DFT results

[PBE+D3(BJ)] zinc-blende CdS in F4̄3m: E − E_WZ = 0.96 meV atom⁻¹